DFT results

1. aqueous [Sn(OH)(H2O)3]⁺, distorted seesaw, singlet: ωB97M-V/SMD//B3LYP-D4 with no outer waters intrinsic atomic orbital charge on Sn 1.18 e, intrinsic atomic orbital charge on the hydroxide ligand -0.60 e, mean intrinsic atomic orbital charge per water ligand 0.14 e, intrinsic atomic orbital charge on the most positive H 0.437 e
2. [SnF2(OH)4]²⁻ in aqueous solution, singlet octahedral complex: ωB97M-V/SMD//B3LYP-D4 with no outer waters intrinsic atomic orbital charge on Sn 1.97 e, mean intrinsic atomic orbital charge per F ligand -0.72 e, mean intrinsic atomic orbital charge per hydroxide ligand -0.63 e, intrinsic atomic orbital charge on the most positive H 0.377 e
3. neutral complex [Sn(C2H4NO2)(OH)3(H2O)] in water, distorted octahedral, singlet, ligand bound by 1 amine N and 1 carboxyl O; ligand, in any protonation state: glycinate: ωB97M-V/SMD//B3LYP-D4 with no outer waters intrinsic atomic orbital charge on Sn 1.94 e, intrinsic atomic orbital charge on the glycinate ligand -0.41 e, mean intrinsic atomic orbital charge per hydroxide ligand -0.57 e, intrinsic atomic orbital charge on the water ligand 0.17 e, intrinsic atomic orbital charge on the most positive H 0.441 e
4. neutral complex [Sn(SO4)(OH)2(H2O)3] in water, octahedral, singlet, ligand bound by 1 sulfuryl O; ligand, in any protonation state: sulfate: ωB97M-V/SMD//B3LYP-D4 with no outer waters intrinsic atomic orbital charge on Sn 2.00 e, intrinsic atomic orbital charge on the SO4 ligand -1.44 e, mean intrinsic atomic orbital charge per hydroxide ligand -0.53 e, mean intrinsic atomic orbital charge per water ligand 0.17 e, intrinsic atomic orbital charge on the most positive H 0.454 e
5. aqueous [SnCl5(H2O)]⁻ ion, singlet octahedral complex: ωB97M-V/SMD//B3LYP-D4 with no outer waters intrinsic atomic orbital charge on Sn 1.34 e, mean intrinsic atomic orbital charge per Cl ligand -0.50 e, intrinsic atomic orbital charge on the water ligand 0.17 e, intrinsic atomic orbital charge on the most positive H 0.440 e
6. [SnF6]²⁻ in aqueous solution, singlet octahedral complex: ωB97M-V/SMD//B3LYP-D4 with no outer waters intrinsic atomic orbital charge on Sn 2.15 e, mean intrinsic atomic orbital charge per F ligand -0.69 e
7. [Sn(HO2)2(OH)4]²⁻ in aqueous solution, octahedral, singlet, ligand bound by 2 O, protonated at O ×2; ligand, in any protonation state: peroxide: ωB97M-V/SMD//B3LYP-D4 with no outer waters intrinsic atomic orbital charge on Sn 1.89 e, mean intrinsic atomic orbital charge per HO2 ligand -0.74 e, mean intrinsic atomic orbital charge per hydroxide ligand -0.60 e, intrinsic atomic orbital charge on the most positive H 0.382 e
8. aqueous [Sn(C2H4O2)(OH)(H2O)2]⁺, distorted seesaw, singlet, ligand bound by 1 carboxyl O, protonated at carboxyl O; ligand, in any protonation state: acetate: ωB97M-V/SMD//B3LYP-D4 with no outer waters intrinsic atomic orbital charge on Sn 1.19 e, intrinsic atomic orbital charge on the acetate ligand -0.01 e, intrinsic atomic orbital charge on the hydroxide ligand -0.48 e, mean intrinsic atomic orbital charge per water ligand 0.15 e, intrinsic atomic orbital charge on the most positive H 0.436 e
9. [Sn(NO3)(H2O)3]⁺(aq), roughly square pyramidal, singlet, ligand bound by 2 O; ligand, in any protonation state: nitrate: ωB97M-V/SMD//B3LYP-D4 with no outer waters intrinsic atomic orbital charge on Sn 1.25 e, intrinsic atomic orbital charge on the NO3 ligand -0.72 e, mean intrinsic atomic orbital charge per water ligand 0.16 e, intrinsic atomic orbital charge on the most positive H 0.441 e
10. Sn(H2O)5²⁺ (aq), roughly square pyramidal, singlet: ωB97M-V/SMD//B3LYP-D4 with no outer waters intrinsic atomic orbital charge on Sn 1.26 e, mean intrinsic atomic orbital charge per water ligand 0.15 e, intrinsic atomic orbital charge on the most positive H 0.440 e
11. [SnCl2(OH)4]²⁻ in aqueous solution, singlet octahedral complex: ωB97M-V/SMD//B3LYP-D4 with no outer waters intrinsic atomic orbital charge on Sn 1.72 e, mean intrinsic atomic orbital charge per Cl ligand -0.62 e, mean intrinsic atomic orbital charge per hydroxide ligand -0.62 e, intrinsic atomic orbital charge on the most positive H 0.377 e
12. aqueous [Sn(OH)5(H2O)]⁻ ion, singlet octahedral complex: ωB97M-V/SMD//B3LYP-D4 with no outer waters intrinsic atomic orbital charge on Sn 1.93 e, mean intrinsic atomic orbital charge per hydroxide ligand -0.61 e, intrinsic atomic orbital charge on the water ligand 0.14 e, intrinsic atomic orbital charge on the most positive H 0.430 e
13. aqueous [Sn(HO2)3(OH)3]²⁻, octahedral, singlet, ligand bound by 3 O, protonated at O ×3; ligand, in any protonation state: peroxide: ωB97M-V/SMD//B3LYP-D4 with no outer waters intrinsic atomic orbital charge on Sn 1.88 e, mean intrinsic atomic orbital charge per HO2 ligand -0.71 e, mean intrinsic atomic orbital charge per hydroxide ligand -0.59 e, intrinsic atomic orbital charge on the most positive H 0.387 e